r2SCAN gives Ag2CuPTe4 (space group I-4) a cell length a of 6.309 Å and a cell length c of 11.55 Å.

HSE06 predicts that a neutral As vacancy (site 3 of 3) in La2Ni3AuAs4 (space group P-4m2) (40-atom cell, from the pure elements) (remark: doubtful: it includes the strain energy of another functional's geometry) has an E_f of 1.50 eV.

r2SCAN predicts that Ir substituting for Mn in MnCo2Ge (space group Fm-3m) (1 in 8) has a cell length a of 5.725 Å, an average nearest-neighbor distance at the 8-coordinate dopant site of 2.468 Å and a volume change per atom of 2.124 %.

PBEsol gives Pd5AgSn3 (space group P63/mcm) (remark: without LO-TO splitting) a highest-frequency Γ mode without LO–TO splitting of 223 cm^-1.

PBEsol gives the (100) surface of Co2Cu5 (space group Immm) (6.1 Å film) (remark: doubtful) a DOS near E_F (about ±0.2 eV) of 0.968 states/eV per atom and a spin polarisation in the vicinity of the Fermi level of -72.09 %.

PBEsol gives a neutral vacancy on the Sc sublattice in Sc₂FePt (space group No. 225) (relative to the pure elements, supercell of 32 atoms) an E_f of 3.85 eV.

SevenNet-l3i5+D3(BJ) (machine-learned potential) gives KNaNb₂O₆ (space group No. 123) an average volume per atom of 12.9 A^3/atom.

PBEsol+SOC predicts that a (100) slab of Ru₂CoAl₃ (space group No. 129) (slab thickness = 4.1 Å) has a DOS near E_F (about ±0.2 eV) of 1.314 states/eV per atom, a largest local spin magnetic moment μ_spin of 1.117 Bohr magnetons and a largest orbital moment magnitude on any atom of 0.129 Bohr magnetons.